PBEsol gives Mg-Ti co-doped wurtzite AlN with 8.33% Mg and 8.33% Ti on the cation sites ((0001) film at -1% biaxial strain, one quasi-random Al40Mg4Ti4N48 cell) (remark: not checked against measurements) a lattice constant a of 3.124 Å and a lattice constant c of 5.022 Å.

B2GP-PLYP-D3(BJ)//ωB97X-D3(BJ) predicts that the gas-phase dissociation AlClBr2 → AlBr2 + Cl (remark: not checked against measurements) has a bond dissociation energy at 0 K of 4.81 eV.

PBEsol predicts that an individual chlorine atom on a bare (0001)-oriented alpha-Al2O3 substrate (remark: the same calculation in r2SCAN+rVV10 missed its lab check on barriers) has a hopping diffusion barrier in the easiest direction of 1.115 eV.

r2SCAN+rVV10 predicts that Ti substituting for Hf at the 180° domain wall on (100) in ferroelectric orthorhombic (Pca2_1) Hf0.5Zr0.5O2 (with the tetragonal pattern reversed and the polar layers in register, cations ordered in planes that alternate along c, charge 0, defect at (0, 0, 0) of the non-polar parent's cell, one defect per 51 Å² of wall, wall moving with oxygen crossing the cation plane) (remark: not checked against measurements; the wall slides freely from some places) has a highest overall climb for the wall to pass the defect (easier direction) of 0.233 eV and a highest overall climb for the wall to pass the defect (harder direction) of 0.250 eV.

optB88-vdW//rev-vdW-DF2 predicts that the O-transfer step from adsorbed CHCO to the Ru(10-15) surface, CHCO* → CHC* + O* (remark: not checked against measurements) has a reaction energy (each species adsorbed separately) of -1.24 eV.

rev-vdW-DF2//r2SCAN+rVV10 gives the reaction Si3H8(g) + H* → Si2H5* + SiH4(g) (exchange with a surface group; the molecule's Si atom gives one of its own H atoms to the leaving group, and takes the surface's) at a surface Si atom on H-passivated Si(111) (1.15 nm² cell) (remark: not checked against measurements; the saddle covers only part of the step) an activation barrier (from the adsorbed state) of 1.58 eV, a transition-state energy (relative to the separated reactants) of 1.23 eV, a reverse barrier (from the adsorbed products) of 1.86 eV and an overall barrier (largest rise from any state to a later one, desorption included) of 1.58 eV.

r2SCAN+rVV10 gives the reaction MoOF4 → MoOF3* + F* on clean (111) surface of platinum (1.07 nm² cell) (remark: its electronic state is in doubt) a Bader charge of the reacting Pt atom at the transition state of -0.28 e, a Bader charge of the reacting Mo atom at the transition state of 2.62 e and a Bader charge of the reacting F atom at the transition state of -0.59 e.

HSE06 on r2SCAN geometries predicts that R3m InGaZnO4 with 25% of the Zn atoms replaced by Lu (3.1×10²¹ cm⁻³) (crystal with Ga and Zn in separate layers, periodic array of neutral dopants, at the undoped r2SCAN lattice, no spin-orbit coupling) (remark: this method missed its lab check) has an optical effective mass along c (undoped host with as many electrons in rigid bands) of 1.05 m_e and an optical effective mass perpendicular to c (undoped host with as many electrons in rigid bands) of 0.532 m_e.

rev-vdW-DF2 predicts that the conversion of adsorbed RhCl3 and adsorbed boron into adsorbed RhCl2 and adsorbed BCl on Rh(111) has a Rh-Cl distance in the transition state (breaking bond) of 2.56 Å, a Cl-B distance in the transition state (forming bond) of 2.47 Å, a magnitude of the transition state's imaginary frequency (rigid slab) of 78 cm-1, a net Bader charge on the adsorbate in the transition state of -0.36 e and a zero-point correction to the forward barrier of -0.01 eV.

RPBE on rescaled r2SCAN geometries predicts that an O_{i} center in Ag (No. 225) (under 1 bar of O2, if no compound forms) (remark: the same calculation in r2SCAN missed its lab check on heats of solution) has a log10 of the solubility in O atoms per host atom (100 °C) of -11.2, a log10 of the solubility in O atoms per host atom (400 °C) of -8.1 and a log10 of the solubility in O atoms per host atom (800 °C) of -6.7.

optB88-vdW//rev-vdW-DF2 predicts that the reaction CH3CCH2* → CH2CCH2* + H* on Al/Rh-terminated RhAl(110) (remark: the same calculation in rev-vdW-DF2 missed its lab check) has an activation barrier from the adsorbed reactant of 0.44 eV.

transition-state theory on optB88-vdW//r2SCAN+rVV10 predicts that acetic acid adsorbed on amorphous SiO2 surface bearing 4.1 OH groups per nm² (1.45 nm² cell, gas at 10 Pa) (remark: not checked against measurements; one patch of a glass that a learned potential made; the slab has a lower form) has a log10 of the equilibrium fractional coverage by the intact molecule, ignoring reactions (250 °C) of -2.9.

ωB97M-V//ωB97X-D3(BJ) gives the gas-phase dissociative electron attachment e⁻ + Rh(EtCp)(cod) → Rh(cod)⁻ + EtCp (cod: 1,5-cyclooctadiene) (remark: not checked against measurements; a ground state's spin is unsure) a thermochemical threshold energy at 0 K of 3.93 eV.

PBE0-D3(BJ)//ωB97X-D3(BJ) gives gaseous C2F5CN (name: pentafluoropropionitrile) (remark: not checked against measurements; DFT may falsely share the charge between the ion's pieces) an adiabatic ionization energy (the cation is much stretched) of 12.01 eV.

LDA gives Zn-Zr co-doped wurtzite AlN with 8.33% Zn and 8.33% Zr on the cation sites (stress-free, one quasi-random Al40Zn4Zr4N48 cell, single domain) (remark: not checked against measurements) an elastic constant C11 of 351 GPa, an elastic constant C12 of 148 GPa, an elastic constant C13 of 122 GPa, an elastic constant C33 of 310 GPa and an elastic constant C44 of 99 GPa.

PBEsol on rescaled r2SCAN geometries gives an extra H atom in amorphous WN (mean over cells, without zero-point energy) (remark: not checked against measurements; a learned potential made the glass) a solution energy at the most stable site (per atom, from H2 gas) of -0.44 eV.

r2SCAN-D4/SMD//B3LYP-D4 with no outer waters gives the aqueous conversion of [Y(SO4)(H2O)7]⁺ (square antiprismatic, singlet, ligand bound by 1 sulfuryl O) to [Y(SO4)(H2O)8]⁺ (tricapped trigonal prismatic, singlet, ligand bound by 1 sulfuryl O) (balanced by liquid water; ligand, in any protonation state: sulfate) (remark: not checked against measurements) a standard Gibbs energy change at 25 °C of 10.4 kJ/mol.

HSE06 on r2SCAN+rVV10 geometries predicts that a free-standing (110) slab of monoclinic (P21/c) ZrO2 with 4 cation layers (bare) (remark: this method missed its lab check; the k-mesh can miss a band edge) has an ionisation energy (from the bulk band edge, mean of both faces) of 6.82 eV.

PBEsol gives the polar orthorhombic Pca2_1 phase of ZrO2 with 12.5% of its cations replaced by Al plane by plane in adjacent planes normal to its a axis and 3.12% of its O sites vacant for charge compensation (stress-free, Zr28Al4O62 cell) (remark: not checked against measurements; the polar phase is strongly distorted) a Hill bulk modulus of 194 GPa and a Hill shear modulus of 74 GPa.

r2SCAN+rVV10 predicts that a 5-layer stack of BN in Ab Bc Ab Ba Cb stacking (sites lettered from the bottom, anions in capitals) (remark: not checked against measurements) has a computed band gap of 4.75 eV.

one-shot HSE06 on r2SCAN+rVV10 orbitals and geometries gives a substrate-free HfO2 film with a thickness of 12 cation layers, cut parallel to the (101) plane of the polar Pca21 crystal (polar axis c, with 1 × (F⁻ added on the positive face and O replaced by F on the negative face) per 36 Å² cell) (remark: this method missed its lab check; the k-mesh can miss a band edge) an ionisation energy (from the bulk band edge, polarization's positive face) of 7.83 eV and an ionisation energy (from the bulk band edge, polarization's negative face) of 8.23 eV.

binary-encounter-Bethe (BEB) theory on Hartree-Fock orbitals with an ωB97M-V threshold gives gaseous SiMeI3 (name: triiodo(methyl)silane) (remark: not checked against measurements) a peak total electron-impact ionization cross section of 20.8 Å² and an electron energy at the peak of the ionization cross section of 57 eV.

r2SCAN+rVV10 on rescaled rev-vdW-DF2 geometries predicts that a single Ni-for-Si substitution in the terminating Si plane of Mo3Si(110) (remark: the same calculation in rev-vdW-DF2 missed its lab check on pure metals) has a substitution energy (Ni taken from ferromagnetic solid Ni, Si returned to solid Si) of 2.19 eV and a segregation energy (from the like site 3.2 Å deep, negative if this site is favored) of 0.95 eV.

RPBE on rescaled rev-vdW-DF2 geometries predicts that Cl in place of one Ir atom 4.4 Å below the Al/Ir-terminated IrAl(110) surface (remark: the same calculation in rev-vdW-DF2 missed its lab check on pure metals) has a substitution energy (Cl taken from gaseous HCl minus ½ H2, Ir returned to solid Ir) of 5.75 eV.